We ran HSE06 on interstitial Ru (Ru_i) in Ga7AlAs8 [F-43m] (alloy with an ordered atomic arrangement) (remark: a lower state may be missing; this method missed its lab check on levels) and found that its PL FWHM (300 K, electron capture, initial charge +1) is 0.21 eV. When vanadium (V, which isn't a vacancy) on Al's site in AlSb [F-43m] is calculated with HSE06 (remark: this method missed its lab check on levels), the emission bandwidth at 300 K for hole capture by a center of charge -1 is 0.22 eV. When Ba-site Pd (Pd_Ba) in tetragonal BaTiO3 [P4mm] is calculated with HSE06 (remark: the perfect host is probably unstable at 0 K), the PL FWHM (300 K, electron capture, initial charge +1) is 0.68 eV. We ran DD-RSH-CAM on Al-site Mo (Mo_Al) in GaAlSb2 [P-4m2] (alloy with an ordered atomic arrangement) and found that its PL FWHM (300 K, electron capture, initial charge +1) is 0.23 eV. When P-site O (O_P) in Ga3AlP4 [P-43m] (alloy with an ordered atomic arrangement) is calculated with HSE06 (remark: a charge may not be stable; this method missed its lab check on levels), the emission bandwidth at 300 K for hole capture by a center of charge 0 is 0.38 eV. We ran DD-RSH-CAM on As-site Re (Re_As) in monoclinic As2Se3 (Wyckoff position 4e, coordinated by 3 Se at 2.43 Å on average) (remark: a lower state may be missing) and found that its PL FWHM (300 K, electron capture, initial charge +1) is 0.29 eV. We ran DD-RSH-CAM on Zn-site Pt (Pt_Zn) in MgZnSe2 [P-4m2] (alloy with an ordered atomic arrangement) and found that its emission bandwidth at 300 K for hole capture by a center of charge -1 is 0.53 eV. When Al-site Mn (Mn_Al) in GaAl7N8 [Cm] (ordered alloy, Wyckoff position 4b, coordinated by 4 N at an average distance of 1.89 Å) is calculated with HSE06 (remark: this method missed its lab check on levels), the PL FWHM (300 K, electron capture, initial charge 0) is 0.66 eV. We ran DD-RSH-CAM on Zn-site Sb (Sb_Zn) in Zn4SeS3 [P-43m] (alloy with an ordered atomic arrangement) and found that its emission bandwidth at 300 K for hole capture by a center of charge 0 is 0.43 eV.